Calculated properties

PuOsB2 (space group Pnma), W substituting for Pu, 1 in 8 by DFT-r2SCAN => electronic DOS in a window of about ±0.4 eV centered on the Fermi energy 0.566 states/eV per atom, degree of spin polarisation around EF 48.37 %, total magnetic moment per cell 29.33 μB, largest atomic spin magnetic moment 4.489 μB
AlGa3Se3S2 (space group Cm) by DFT-r2SCAN => electronic DOS in a window of about ±0.4 eV centered on the Fermi energy 0.194 states/eV per atom, energy of mixing ΔE_mix (reference states: Al₄Se₃S₂ and Ga₄Se₃S₂, both in space group C2/m) -39.11 meV per atom
Rb4Zn2PbSn (space group Amm2), neutral Sn-on-Pb antisite, 32-atom cell by DFT-r2SCAN => avg. 1NN radial relaxation around the defect (+ outward, − inward) -0.028 angstrom, maximum host-atom displacement Δr_max 0.028 angstrom
CeMgSn₂ (space group I4̄2m) by MACE-MPA-0 (machine-learned potential) => volume per atom 26.4 Å³ per atom